DFT results

According to r²SCAN, CaAgTlF6 in P4_2nm, tetragonal has an ab-plane hole mass of 3.2 mₑ. According to r²SCAN, Sr2Al7Si in P-4m2 has a ħω_p (intraband, unscreened) of 4.62 eV, a minimum Drude plasma frequency over polarization directions of 1.46 eV, a lowest plasmon frequency of 13.05 eV, an absorptance averaged over the solar spectrum in the opaque limit of 38 %, a luminous transmittance T_lum for a 10 nm thin film of 14 % and a hyperbolic bandwidth of 0.33 eV.